Pd3Hf2 (Cmcm, #63) by DFT-r2SCAN -> Hf 5d PDOS at E_F (states/eV/Hf atom) 0.62, Pd 4d PDOS at E_F (states/eV/Pd atom) 0.13
PdRhTi2 (P4/mmm, #123) by DFT-r2SCAN -> Ti 3d PDOS at E_F (states/eV/Ti atom) 1.16, Rh 4d PDOS at E_F (states/eV/Rh atom) 0.26, Pd 4d PDOS at E_F (states/eV/Pd atom) 0.19
Rh2NiCoLa8 (Cmmm, #65) by DFT-r2SCAN -> La 5d PDOS at E_F (states/eV/La atom) 0.88, La 4f PDOS at E_F (states/eV/La atom) 0.083, Co 3d PDOS at E_F (states/eV/Co atom) 0.25, Ni 3d PDOS at E_F (states/eV/Ni atom) 0.16, Rh 4d PDOS at E_F (states/eV/Rh atom) 0.14
CoMnTi (Imma, #74) by DFT-r2SCAN -> Ti 3d PDOS at E_F (states/eV/Ti atom) 0.55, Mn 3d PDOS at E_F (states/eV/Mn atom) 0.30, Co 3d PDOS at E_F (states/eV/Co atom) 0.47
GaPtMn (P-62m, #189) by DFT-r2SCAN -> Mn 3d PDOS at E_F (states/eV/Mn atom) 0.28, Pt 5d PDOS at E_F (states/eV/Pt atom) 0.31, Ga 4s PDOS at E_F (states/eV/Ga atom) 0.057, Ga 4p PDOS at E_F (states/eV/Ga atom) 0.34
SnAl2SrSi (P3m1, #156) by DFT-r2SCAN -> Sr 4d PDOS at E_F (states/eV/Sr atom) 0.15, Al 3p PDOS at E_F (states/eV/Al atom) 0.079, Sn 5s PDOS at E_F (states/eV/Sn atom) 0.013, Sn 5p PDOS at E_F (states/eV/Sn atom) 0.17, Si 3p PDOS at E_F (states/eV/Si atom) 0.097
RuNiMo (P21/m, #11) by DFT-r2SCAN -> Mo 4d PDOS at E_F (states/eV/Mo atom) 0.75, Ni 3d PDOS at E_F (states/eV/Ni atom) 0.71, Ru 4d PDOS at E_F (states/eV/Ru atom) 0.63
MgNiGa4 (Cmcm) by DFT-r2SCAN -> Ni 3d PDOS at E_F (states/eV/Ni atom) 0.31, Ga 4s PDOS at E_F (states/eV/Ga atom) 0.063, Ga 4p PDOS at E_F (states/eV/Ga atom) 0.28
Ni3Pd3Pt2 (Immm) by DFT-r2SCAN -> Ni 3d PDOS at E_F (states/eV/Ni atom) 1.76, Pd 4d PDOS at E_F (states/eV/Pd atom) 0.74, Pt 5d PDOS at E_F (states/eV/Pt atom) 0.86
Al4Zn3MgBa2 (P-4m2, #115) by DFT-r2SCAN -> Ba 5d PDOS at E_F (states/eV/Ba atom) 0.65, Zn 3d PDOS at E_F (states/eV/Zn atom) 0.013, Al 3p PDOS at E_F (states/eV/Al atom) 0.59
ZrGeAs (Pnma, #62) by DFT-r2SCAN -> Zr 4d PDOS at E_F (states/eV/Zr atom) 0.69, Ge 4s PDOS at E_F (states/eV/Ge atom) 0.046, Ge 4p PDOS at E_F (states/eV/Ge atom) 0.34, As 4s PDOS at E_F (states/eV/As atom) 0.023, As 4p PDOS at E_F (states/eV/As atom) 0.30
Ag6Pd6Ca (Immm, #71) by DFT-r2SCAN -> Ca 3d PDOS at E_F (states/eV/Ca atom) 0.14, Pd 4d PDOS at E_F (states/eV/Pd atom) 0.41, Ag 4d PDOS at E_F (states/eV/Ag atom) 0.041
BiTi5 (Cmmm, #65) by DFT-r2SCAN -> Ti 3d PDOS at E_F (states/eV/Ti atom) 0.91, Bi 6s PDOS at E_F (states/eV/Bi atom) 0.016, Bi 6p PDOS at E_F (states/eV/Bi atom) 0.099
La2AgZn3In4 (P-4m2) by DFT-r2SCAN -> La 5d PDOS at E_F (states/eV/La atom) 0.68, La 4f PDOS at E_F (states/eV/La atom) 0.088, Ag 4d PDOS at E_F (states/eV/Ag atom) 0.058, Zn 3d PDOS at E_F (states/eV/Zn atom) 0.010, In 5s PDOS at E_F (states/eV/In atom) 0.037, In 5p PDOS at E_F (states/eV/In atom) 0.32
Al6Pd5Sr3 (Pmmn, #59) by DFT-r2SCAN -> Sr 4d PDOS at E_F (states/eV/Sr atom) 0.41, Pd 4d PDOS at E_F (states/eV/Pd atom) 0.21, Al 3p PDOS at E_F (states/eV/Al atom) 0.58
CaPtSi2 (Cmcm) by DFT-r2SCAN -> Ca 3d PDOS at E_F (states/eV/Ca atom) 0.23, Pt 5d PDOS at E_F (states/eV/Pt atom) 0.18, Si 3p PDOS at E_F (states/eV/Si atom) 0.28